Simulation summary

Task: estimate the r2SCAN+D4 result for CHNCl4 [P-1].
Answer: mass per unit volume 1.98 g/cm³ and energy relative to competing phases 169 meV atom⁻¹

Task: estimate the DFT (r2SCAN) result for LiNd2RuO6 [P21/c, No. 14].
Answer: mass per unit volume 6.81 g/cm³ and energy relative to competing phases -46 meV atom⁻¹

Q: What does r2SCAN+rVV10 give for AgCd2InSe4 [P-42c]?
A: The mass per unit volume is 5.66 g/cm³, the energy relative to competing phases is 6 meV atom⁻¹ and the atomisation energy per atom is 3.02 eV atom⁻¹.

Q: What does DFT (LDA) give for Th7Co3 [P63mc, No. 186]?
A: The mass per unit volume is 12.70 g/cm³ and the total DOS at the Fermi energy is 1.13 per eV per atom.

Q: What does DFT-PBE give for ScTaB4 [Pmmm]?
A: The mass per unit volume is 7.90 g/cm³, the atomisation energy per atom is 7.10 eV atom⁻¹ and the total DOS at the Fermi energy is 0.11 per eV per atom.

Task: estimate the r2SCAN+U result for NiOsO3(OH) [Cc, No. 9].
Answer: mass per unit volume 8.00 g/cm³ and energy relative to competing phases 16 meV atom⁻¹

Q: What does r2SCAN+rVV10 give for Ag2InGaS4 [I-4, No. 82]?
A: The mass per unit volume is 4.83 g/cm³, the energy relative to competing phases is 0 meV atom⁻¹ and the atomisation energy per atom is 3.63 eV atom⁻¹.

Task: estimate the r2SCAN+rVV10 result for BaInAlSe4 [Ama2, No. 40].
Answer: mass per unit volume 4.71 g/cm³